First-principles data

compound  space group  case  method  remark  N(E) within ~0.2 eV of E_F [states/eV per atom]
InGaO3  R3m  lattice fixed to that of InAlO3  SCAN  doubtful  0.093